DFT results

HSEsol gives substitutional silicon on the aluminum site (Si_{Al}) (next to 2 Al, 4 B and 8 Fe) in Fe4Al3B2 [P4/mmm] (1 in 12) a near-Fermi-level density of states (DOS, window half-width ≈ 0.4 eV) of 0.147 states/eV per atom.
HSE predicts that Ca2Cu3AlGe4 [P-4m2] has a near-Fermi-level density of states (DOS, window half-width ≈ 0.4 eV) of 0.234 states/eV per atom, a Hill shear modulus of 45.16 GPa, a Young's modulus (Voigt–Reuss–Hill average) of 113.6 GPa, an elastic tensor component C11 of 128.9 GPa, an elastic tensor component C12 of 50.40 GPa and an elastic tensor component C13 of 44.71 GPa.
r2SCAN+D4 predicts that a neutral silver vacancy (V_{Ag}) (next to 8 Ag, 2 Al and 2 Cu) in Ag6Cu5Al [Amm2] (36-atom cell) has a near-Fermi-level density of states (DOS, window half-width ≈ 0.4 eV) of 0.299 states/eV per atom.
BEEF-vdW predicts that Hf2ZrTi3In2 [Fmmm] has a near-Fermi-level density of states (DOS, window half-width ≈ 0.4 eV) of 1.188 states/eV per atom and an enthalpy of mixing ΔH_mix from the P4/mmm end members HfTi2In and HfZr2In of 15.64 meV atom⁻¹.